Simulation summary

- amorphous indium-zinc oxide (1:5 In:Zn), O atom (bonded to 2 In and 2 Zn; 3.45 Å from the defect) at an O vacancy (charge +2; the missing O was bonded to 1 In and 3 Zn; nearest metals Zn at 2.0 Å, Zn at 2.2 Å, Zn at 2.5 Å, In at 2.6 Å and In at 3.3 Å): HSE06 on r2SCAN geometries (remark: such values missed their lab check; a learned potential made the glass; the sign means little, as η is near 1) C_Q (e²qQ/h) of ¹⁷O -1.10 MHz
- alpha-cristobalite SiO₂ (101) surface carrying 4.9 × 10¹⁴ single silanols/cm², band of the rock of CH3 bonded to Si (the 3rd highest in wavenumber of 3 such; one mode per cell) at the reacting site before the step O-SiMe3* + [AlMe2(OiPr)]2 → O-Al2Me3(OiPr)2* + SiMe4 (earlier: SiMe3(NMe2) binds at O-H and loses NMe2 as HNMe2), cell area 1.6 nm²: r2SCAN+rVV10 (remark: not checked against measurements; less sure, as it couples to atoms that were held) infrared band strength per cell for out-of-plane polarisation 0.0 km/mol
- the gas-phase ion-pair formation e⁻ + MnCp(CO)(NH3) → MnCp(CO)⁻ + NH3⁺ + e⁻: PBE0-D3(BJ)//ωB97X-D3(BJ) (remark: not checked against measurements; a ground state's spin is unsure) 0 K thermochemical threshold energy 9.85 eV
- SiH3N(CH3)2 adsorbed on Ni-terminated δ-Ni2Si(100) (axes b < a < c) precovered with 5.7 CO per nm², 1.05 nm² cell: rev-vdW-DF2 (remark: this method missed its lab check on clean surfaces; the layer rearranges into a higher form than its reference, and a lower one may exist; an adsorbed state may be short-lived; it may split as it lands) energy of adsorption (negative = exothermic) -1.59 eV, adsorption energy relative to that on the clean surface (positive = destabilized) 0.67 eV
- Pt2Si (I4/mmm), in tension along [001], other stresses relaxed: DFT-r2SCAN (remark: past the first instability in r2SCAN) volumetric strain at a tensile strain of 32.5% 17.0 %, volumetric strain at a tensile strain of 35% 18.6 %, volumetric strain at a tensile strain of 37.5% 20.1 %, volumetric strain at a tensile strain of 40% 21.7 %, volumetric strain at a tensile strain of 42.5% 23.3 %, volumetric strain at a tensile strain of 45% 24.9 %
- amorphous In-Ga-Zn oxide (In:Ga:Zn = 1:4:1), In atom (bonded to 5 O; 3.61 Å from the defect) at an O vacancy holding one H (charge +1; as H on metal; the missing O was bonded to 2 Ga; nearest metals Ga at 1.8 Å, Ga at 2.4 Å, Zn at 2.7 Å, Ga at 2.9 Å and Zn at 3.0 Å): DFT-r2SCAN (remark: not checked against measurements; a learned potential made the glass; without the cell's charged background, about 0.2 eV higher per unit of positive charge; with the core hole its sign may differ) initial-state contribution to the In 1s binding energy shift from the average over In atoms in the defect-free film -0.37 eV, In 1s binding energy shift without final-state effects, relative to the same atom in the absence of the defect 0.08 eV
- amorphous oxide with a metal composition of In:Ga:Zn = 5:1:3, Zn atom (bonded to 4 O; 3.14 Å from the defect) at an O vacancy holding two H (charge 0; as two H on metals; the missing O was bonded to 2 In, 1 Ga and 1 Zn; nearest metals Zn at 2.1 Å, Ga at 2.1 Å, In at 2.2 Å, In at 2.3 Å and In at 3.4 Å): HSE06 on r2SCAN geometries (remark: such values missed their lab check; a learned potential made the glass; the sign means little, as η is near 1) ⁶⁷Zn quadrupolar coupling constant C_Q -30.8 MHz
- defect-free O site near the interface of a-Al₂O₃ on the SnO(001) surface, 6.1 Å into the amorphous Al2O3 from interface 2, total charge +1, reaction: O-H → H on another O, sought towards the channel's middle: HSE06+D3(BJ) + transition-state theory with a kT/h prefactor (remark: one path at one site in one model; not checked against measurements) order of magnitude, log10(k/s⁻¹), of the forward rate with zero-point vibrational energy correction at 125 °C 10.9, order of magnitude, log10(k/s⁻¹), of the forward rate with zero-point vibrational energy correction at 400 °C 11.9, log10 kr (s⁻¹, ZPE-corrected, T = 125 °C) 1.7, log10 kr (s⁻¹, ZPE-corrected, T = 400 °C) 6.5
- amorphous oxide with a metal composition of In:Ga:Zn = 2:1:3, O atom (bonded to 1 In, 1 Ga and 2 Zn at 1.94 to 2.17 Å), sample 4, generated by quenching, no defect introduced: r2SCAN with semicore states (remark: such values missed their lab check; a learned potential made the glass; the sign means little, as η is near 1) C_Q (e²qQ/h) of ¹⁷O 1.12 MHz
- Ta-N scission by HF₂⁻ at an oxidized Ta nitride surface (aqueous, cluster model TaO(OH)₂-NHTaO(OH)₂), 3 extra explicit H2O, [etchant] = 1 M, incoming ligand coordinates to the metal first: ωB97M-V/C-PCM//B3LYP-D4 (remark: this method missed its lab check; the change with temperature is unreliable; the metal has fewer neighbors than in many solids, so may react far more easily than its film; the metal may hold too few waters; ωB97M-V's barriers on metals are below measured ones; forms with a further bridge, which can be much lower, were left out) log10(k_Eyring/s⁻¹) per bond at 80 °C with 1 mol/L etchant 5.3
- Al-O bond breaking by Cl⁻(aq) in Al₂O₃ modeled as an Al(OH)₂(H₂O)-OAl(OH)₂(H₂O) cluster, 3 extra explicit H2O, [etchant] = 1 M, incoming ligand coordinates to the metal first: ωB97M-V/SMD//B3LYP-D4 (remark: this method missed its lab check; includes the metal's uptake of water; the metal may hold too few waters; forms with a further bridge, which can be much lower, were left out) reaction intermediate electronic energy (bond not yet cleaved, incoming non-water group coordinated to the metal, zero at infinitely separated reactants) -80.8 kJ mol⁻¹, electronic energy change from the isolated reactants to the product complex -61.1 kJ mol⁻¹
- otherwise adsorbate-free AlAs(110), reaction Cl* + H* → HCl(g) (recombinative desorption) at two top atoms that face each other across a trough (Al-Cl and As-H), 1.36 nm² supercell: r2SCAN+rVV10 ZPVE correction to the reaction energy to the separated products -0.06 eV
- oxygen vacancy near the a-Y₂O₃/a-SiO₂ interface, at a depth of 3.0 Å in amorphous SiO₂ from interface 1, 2-fold coordinated by Si, EF = E_VBM of a-Y₂O₃, relative to molecular O₂: DFT-HSE06 (remark: one site in one model; a nearby site is lower; a lower state of another sort isn't counted; includes a wider rearrangement of the stack; not converged with the cell's size; not checked against measurements) formation energy (q = +2) 0.92 eV
- BF₃/hydroxylated bixbyite In₂O₃(111), bridging OH density 3.4 nm⁻², molecularly adsorbed at 0.56 per nm²: rev-vdW-DF2//r2SCAN+rVV10 (remark: not checked against measurements) adsorption energy, defined as E(adsorbate/surface) − E(surface) − E(free adsorbate) -1.77 eV
- amorphous HfO2 with 6.7 OH per nm², after adsorbing 0.8 HF per nm², 1.20 nm² cell: r2SCAN+rVV10 (remark: a rebuilt layer, which a real surface needn't reach; one patch of a glass that a learned potential made) E_vac(modified) − E_vac(unmodified), each relative to the potential deep in the slab 0.10 eV
- Al3 Ta1 (I4/mmm, #139), D0₂₂ structure, equibiaxial tension in (100), normal direction relaxed: DFT-r2SCAN interatomic distance of the most elongated Ta-Al neighbor pair at 0% applied biaxial strain 2.861 Å, interatomic distance of the most elongated Ta-Al neighbor pair at 0.8% applied biaxial strain 2.884 Å, interatomic distance of the most elongated Ta-Al neighbor pair at 2% applied biaxial strain 2.920 Å, interatomic distance of the most elongated Ta-Al neighbor pair at 4% applied biaxial strain 2.982 Å, interatomic distance of the most elongated Ta-Al neighbor pair at 6% applied biaxial strain 3.046 Å, interatomic distance of the most elongated Ta-Al neighbor pair at 8% applied biaxial strain 3.112 Å